First-principles data

4H-SiC (P63mc), S on Si's site, 4H polytype, charge -1, spin 1/2, on the quasi-cubic site of Si, about Cs symmetry, nucleus: S with 3 C at 1.87 to 1.92 Å, part of the defect, 1.91 Å from the atom with the most spin; DD-PBE0 on HSE06 geometries; ³³S quadrupolar coupling constant C_Q: 46.9 MHz; site spin magnetisation (Voronoi-cell integration): 0.142 electrons